Simulation summary

At the DD-PBE0 level, O-vacancy defect in an a-In-Zn-O film composition of In:Zn = 1:5 (atomic) (mean over sites) (remark: a learned potential made the glass; not checked against measurements) shows a lowest single-hop barrier (charge +2, the vacancy moves) of 0.65 eV. According to r2SCAN, cubic zinc-blende Al₀.₆₇Sc₀.₃₃N with 4.17% of the cations substituted by Lu (stress-free, one quasi-random Al30Sc16Lu2N48 cell) (remark: not checked against measurements) has a lattice constant a of 4.568 Å. At the LDA level, tetragonal (P42/nmc) HfO2 with Sr on 3.12% of the cation sites and compensating vacancies on 1.56% of the O sites (clamped to the polar phase's (111) plane at +1% biaxial strain, in its own lowest orientation, one quasi-random Hf31SrO63 cell) (remark: the same calculation in r2SCAN+rVV10 missed its lab check; the tetragonal cell is distorted, and is tetragonal only on average) shows a mean static permittivity (at fixed strain) of 27.4, a static permittivity normal to the film (at fixed strain, with its fourfold axis at about 55° to the film's normal) of 23.7, a lowest principal static permittivity (at fixed strain) of 21.4, a middle principal static permittivity (at fixed strain) of 25.9 and a highest principal static permittivity (at fixed strain) of 34.8. At the ωB97M-V//PBE0-D3(BJ) level, gaseous ReF5 shows an energy of the broken-symmetry singlet relative to the triplet of 35.3 kJ/mol. According to r²SCAN-D4//PBE0-D3(BJ), the gas-phase reaction BCl2(OSiH3) → BCl(OSiH3) + Cl (remark: not checked against measurements) has a bond dissociation enthalpy at 298 K of 488.3 kJ/mol. According to r²SCAN-D4//ωB97X-D3(BJ), the gas-phase ion-pair dissociation e⁻ + MgFCl → MgF⁺ + Cl⁻ + e⁻ (remark: not checked against measurements) has a thermochemical threshold energy at 0 K of 9.00 eV. According to r2SCAN, a P_Si center in ZrSi₂ (zirconium silicide) (Cmcm, #63) (the 4c Si site whose nearest neighbor is Si at 2.60 Å) has a relaxation volume (216-site supercell) of 0.1 Å³, a distance from the defect atom to the nearest Si atom of 2.64 Å and a Bader charge of the P defect atom of -1.06 e. According to PBEsol on rescaled r²SCAN geometries, a pair of substitutional tantalum (replacing copper) and interstitial hydrogen atoms in Cu (Fm3̄m, #225) (108-site supercell, 4.05 Å apart, sharing 1 host neighbour, H beside 6 Cu) (remark: not checked against measurements) has a binding energy (positive if they attract) of 0.026 eV.